Computed values

DFT-HSE06 run on 4H-SiC in P63mc, Be on C's site, 4H polytype, charge +3, spin 1/2, on the quasi-cubic site of C, about C1 symmetry, nucleus: C with 1 Be at 1.83 Å and 4 Si at 1.89 to 1.95 Å, 4.94 Å from the atom with the most spin finished: isotropic ¹³C hyperfine coupling a = 35.7 MHz, axial ¹³C hyperfine coupling b (A∥ = a + 2b) = 6.60 MHz, net spin on the atom (in its Voronoi cell) = 0.068 electrons, net s spin on the atom (in its PAW sphere) = 0.006 electrons, net p spin on the atom (in its PAW sphere) = 0.033 electrons
DFT-HSE06 run on diamond (carbon), substitutional O neighboring substitutional Ge, charge +1, spin 1/2, about Cs symmetry, nucleus: C with 3 C at 1.48 to 1.50 Å, with the most spin finished: isotropic ¹³C hyperfine coupling a = 138 MHz, axial ¹³C hyperfine coupling b (A∥ = a + 2b) = 77.2 MHz, net spin on the atom (in its Voronoi cell) = 0.662 electrons, net s spin on the atom (in its PAW sphere) = 0.033 electrons, net p spin on the atom (in its PAW sphere) = 0.421 electrons